Simulation summary

Formula, Space group, System, Theory, Result
BaSrZnLaTe₄, P2/m, -, DFT (PBEsol), compression modulus 37 GPa
NTe, Cmcm, started as Cmcm, rev-vdW-DF2, mean density of states in a window of roughly ±0.4 eV centred on EF 0.240 states/eV per atom
Hf₄Fe₃Co, P4/mmm, -, vdW-DF-cx, mean density of states in a window of roughly ±0.2 eV centred on EF 0.690 states/eV per atom; near-EF spin polarization 26.95 %; maximum site-projected spin moment 0.233 Bohr magnetons
In₅AlP₄As₂, P3m1, +2% biaxial strain in the (11-20) plane, DFT (PBEsol), computed band gap 0.00 eV
La₂Zn₁₇, R3̄m, -, DFT (PBEsol), mean density of states in a window of roughly ±0.4 eV centred on EF 0.269 states/eV per atom
CrCo, Pnma, at 10 GPa, SOGGA11, atomic volume 10.9 A^3/atom
Rb3CoH6, Fm-3m, +1.2% biaxial strain in the (111) plane, DFT (r2SCAN), computed lowest direct band-gap energy E_dir 2.490 eV
Ag₇Au₂, I4/mmm, -, PET-OMat-S (machine-learned potential), elastic stiffness coefficient c44 33.70 GPa; Hill-averaged Poisson ratio 0.395; polycrystalline P-wave velocity 3.248 km s⁻¹; transverse wave speed cT in a polycrystalline solid 1.355 km s⁻¹; Debye temperature derived from elastic moduli 174.7 K